Calculated properties

With vdW-DF-cx, we obtain for monoclinic LaGa2Cu3O6 (C2/m) (remark: doubtful: the cell and its end members may not have kept one structure) a LaCuO2–GaCuO2 mixing energy (R-3m endmembers as reference) of 87.91 meV/atom.